DFT results

W(110)-supported Ru6 cluster (unreacted on the surface) was studied in r2SCAN+rVV10 (remark: this method missed its lab check), where its energy of the heaped or upright form less the flat-lying form equals 2.55 eV.
a supported Pt_3 cluster on bare AlN(10-10) (unreacted on the surface) was studied in DFT-PBEsol (remark: the same calculation in r2SCAN+rVV10 missed its lab check), where its energy of the heaped or upright form less the flat-lying form equals 0.83 eV.